First-principles data

crystal; symmetry; functional; remark; hole mass (harmonic mean over directions) [m_e]
K2ZnO2; I4/mmm; r²SCAN; doubtful; 2.598